Calculated properties

crystal & space group & case & theory & density of electronic states g(E) within roughly 0.2 eV on either side of the Fermi level [states/eV per atom] \\
\hline
BaSrMgPd(11-20) & R3m, #160 & 9.1-Å-thick slab & r2SCAN+SOC & 0.638 \\